Crystal & Space group & System & Method & Remark & Surface energy γ [J/m²] \\
\hline
SmBr3 & Cmcm & (021) surface & r2SCAN+rVV10 & - & 0.21 \\
hexagonal Ba3SrTa2O9 & P63/m & (10-11)-oriented surface & DFT-r2SCAN & perhaps lowered by a distortion & 1.00 \\
orthorhombic TaNiTe2 & Pmna & (010)-oriented surface, spin-paired calculation & r2SCAN+rVV10 & - & 0.20 \\
Pt2Si & I4/mmm & (213) surface & r2SCAN+rVV10 & - & 1.84 \\
YAuTe2 & Cm & (20-1) surface & DFT-r2SCAN & may be polar & 0.18 \\
Pd8Ga2Te & C2/m & (001) surface & DFT-r2SCAN & - & 1.19 \\
hexagonal GdMgIn & P-62m & (20-21)-oriented surface & DFT-r2SCAN & - & 1.08 \\
trigonal VFe3Al2 & P-3m1 & (10-12)-oriented surface & DFT-r2SCAN & - & 2.15 \\
tetragonal Ca2TiO4 & I4/mmm & (211)-oriented surface & DFT-r2SCAN & - & 1.09 \\
Mg2Cu & Fddd & (001) surface & DFT-r2SCAN & - & 1.08 \\
monoclinic neodymium orthoantimonate & P21/c & (001)-oriented surface & DFT-r2SCAN & - & 1.31 \\
rhombohedral Zn3In2Te6 & R3 & (02-21)-oriented surface & r2SCAN+rVV10 & may be polar & 0.48 \\
Ag3SiTe4 & I-42m & (213) surface & r2SCAN+rVV10 & - & 0.41 \\
cubic Zr4Pd2O & Fd-3m & (110)-oriented surface & DFT-r2SCAN & - & 1.85 \\
MgSiTeO6 & P-31c & (0001) surface & DFT-r2SCAN & may be polar & 2.54 \\
W31Sn & Fm-3m & (311) surface & DFT-r2SCAN & - & 3.81 \\
monoclinic La3O3Se & C2/m & (001)-oriented surface & DFT-r2SCAN & - & 0.41 \\
orthorhombic La2ZnO4 & Pnma & (001)-oriented surface & r2SCAN+D4 & - & 1.03 \\
tetragonal TaNb2Si2 & P4/mbm & (201)-oriented surface & DFT-r2SCAN & - & 2.18 \\
monoclinic CsC2N5 & C2/c & (001)-oriented surface & DFT-r2SCAN & - & 0.08 \\
hexagonal SrPd2Zn3 & P6/mmm & (21-31)-oriented surface & DFT-r2SCAN & - & 1.03 \\
monoclinic Ca2TiWO6 & P21/c & (11-1)-oriented surface & r2SCAN+U+rVV10 & - & 1.56 \\
cubic Ti3GaN & Pm-3m & (110)-oriented surface & DFT-r2SCAN & - & 2.07 \\
orthorhombic Fe5Zn3 & Cmmm & (001)-oriented surface & DFT-r2SCAN & - & 1.95 \\